DFT results

Formula & Case & Functional & Remark & Ionization potential (IP) [eV] \\
\hline
In6Se5S & atomically thin sheet, uniaxial Δa/a_0 = +1%, with a the shortest lattice vector & r2SCAN meta-GGA & - & 6.26 \\
MnRuCl6 & atomically thin sheet & RPBE & doubtful & 5.98 \\
BiSbI6 & sheet & DFT (PBE) & - & 6.17 \\
H2FeO2 & atomically thin sheet, in-plane ε_xx = ε_yy = -1% & HSE06 hybrid DFT & - & 2.44 \\
Sc2Ge2Se5 & atomically thin sheet, in-plane ε_xx = ε_yy = +1% & DFT-LDA & - & 5.96 \\
GeSe & sheet, +3% uniaxial strain along a shortest lattice vector & revTPSS & doubtful: the k-points may have missed a band edge, or a crossing of bands & 4.42 \\
CoBr2 & atomically thin sheet, in-plane ε_xx = ε_yy = +1.5% & DFT (PBE) & - & 5.65 \\
InBiSb2Te6 & atomically thin sheet, in-plane ε_xx = ε_yy = +2.4% & PBE+D3 & doubtful & 5.12 \\
Cd2PCl & atomically thin sheet & PBE+D3 & doubtful & 4.51 \\
Sn2GeSe6 & atomically thin sheet & DFT (PBEsol) & - & 5.93 \\
HfSn2Se6 & sheet & PW91 & - & 5.85 \\
ZrS2 & atomically thin sheet & HSEsol & - & 7.06 \\
GaTe & sheet & DFT-LDA & - & 5.47 \\
ordered Zn0.5Hg0.5Br2 & atomically thin sheet, in-plane ε_xx = ε_yy = +1.2% & HSE06@PBE & - & 7.57 \\
ordered Sn0.75Ge0.25S0.25Se1.75 & atomically thin sheet & HSE06+D3(BJ) & doubtful & 6.43 \\
WSSe & atomically thin sheet & DFT (PBEsol) & doubtful & 5.11 \\
SbAsN2 & atomically thin sheet, in-plane ε_xx = ε_yy = +2.25% & LAK & - & 5.07 \\
GeSc2Te4 & sheet & optB88-vdW & doubtful & 5.42 \\
WMoO6 & sheet, +1.5% biaxial strain in its plane & rVV10 & doubtful & 8.94 \\
ordered Sn0.5Ge0.5O & atomically thin sheet, uniaxial Δa/a_0 = +1.2%, with a the shortest lattice vector & HSEsol & - & 6.13 \\
SnSe2 & sheet & r2SCAN meta-GGA & - & 6.28 \\
MoO3 & atomically thin sheet, +1% in-plane uniaxial strain perpendicular to the shortest lattice vector & PW91+SOC & - & 8.65 \\
SnSSe & sheet & rSCAN & doubtful & 6.34 \\
Sn2GeZnO4 & atomically thin sheet & HSE06@PBE & doubtful & 5.58 \\